First-principles data

ZnₓFe₁₋ₓV₂O₄ (x = 0.25) (space group I4₁/a), disordered solid solution by r2SCAN+U -> enthalpy of mixing 2.1 meV per atom, Ω (regular solution model) 0.078 eV per shared site, net spin magnetization 0.14 Bohr magnetons per atom, theoretical density 4.92 g/cc, excess volume relative to Vegard's law 0.1 %